scalar-relativistic CCSD(T) gives a pair of neutral Cl and La atoms in vacuum (lowest state found, referenced to the free atoms) (remark: not checked against measurements) an E_int at R = 0.4 Å of 3048.7 eV, an E_int at R = 0.45 Å of 2217.5 eV, an E_int at R = 0.5 Å of 1657.7 eV, an E_int at R = 0.6 Å of 951.9 eV, an E_int at R = 0.7 Å of 574.9 eV and an E_int at R = 0.8 Å of 373.3 eV.

scalar-relativistic ωB97M-V predicts that a pair of neutral V and Tl atoms in vacuum (lowest state found, referenced to the free atoms) (remark: not checked against measurements) has an E_int at R = 0.3 Å of 10356.8 eV, an E_int at R = 0.35 Å of 6913.6 eV, an E_int at R = 0.4 Å of 4723.7 eV, an E_int at R = 0.45 Å of 3333.4 eV, an E_int at R = 0.5 Å of 2423.0 eV and an E_int at R = 0.6 Å of 1343.1 eV.